Simulation summary

At the r2SCAN+rVV10 level, SbClF6 (C2/m) shows a K0 of 18 GPa. At the r2SCAN level, KCaH3 (Pnma) shows a K0 of 26 GPa. According to PBEsol, LaGe5 (Immm) has a K0 of 77 GPa. According to r2SCAN, skutterudite iridium triphosphide has a K0 of 183 GPa. At the r2SCAN+rVV10 level, Ba2BiF2 (I4/mmm) shows a K0 of 41 GPa. At the r2SCAN level, rock salt lanthanum monoxide shows a K0 of 135 GPa. According to r2SCAN+U, sodium cuprate(III) (Pmmn) has a K0 of 74 GPa. According to r2SCAN+rVV10, Li2GeS3 (Imm2) has a K0 of 41 GPa. At the r2SCAN level, Hf3TaN2 (P-3m1) shows a K0 of 218 GPa. According to r2SCAN, Ti2WB2C2 (R-3m) has a K0 of 288 GPa. According to r2SCAN, Zr2Ta3C4O (R-3m) has a K0 of 276 GPa. According to r2SCAN, Na3YSi6O15 (C2/m) has a K0 of 72 GPa. According to r2SCAN, PbNd3Sn3TaO14 (C2/c) has a K0 of 174 GPa. According to r2SCAN+U, CuHg3O4 (P-4) has a K0 of 60 GPa. At the r2SCAN level, Mn2NiBe (P4/nmm) (without spin polarization) shows a K0 of 242 GPa. According to r2SCAN, LuYCu2O4 (P-3m1) has a K0 of 132 GPa. According to PBEsol, Mg4RhAu6Ga6 (Im-3m) has a K0 of 111 GPa. At the r2SCAN+rVV10 level, HgZnSnTe4 (I-4) shows a K0 of 29 GPa. At the r2SCAN+rVV10 level, AgScP2Se6 (P-31c) shows a K0 of 28 GPa. At the r2SCAN level, YMg2Si2 (P4/mmm) shows a K0 of 74 GPa. At the r2SCAN+rVV10 level, Sb2TeS2 (R3m) shows a K0 of 37 GPa. According to r2SCAN, Y4Mg3In14Sn3N24 (P3) has a K0 of 137 GPa. According to r2SCAN, CuAl2-type Zr2Fe has a K0 of 101 GPa. According to r2SCAN+rVV10, BeGa2GeP4 (I-42m) has a K0 of 91 GPa.